formula & space group & method & result \\
\hline
CaPuIrO6 & P-31c & r²SCAN & m_e* (DOS) 8.3 mₑ; conduction band effective density of states N_c at 300 K 6e+20 per cm³; energy separation to the next conduction band of the same spin 0.02 eV; hole effective mass m_h* 1.3 mₑ; valence band DOS mass 3.2 mₑ; valence-band effective DOS at 300 K 1.5e+20 per cm³ \\
cesium europium bromide & Pnma, no. 62 & r2SCAN+rVV10 & μ_0M 0.42 T \\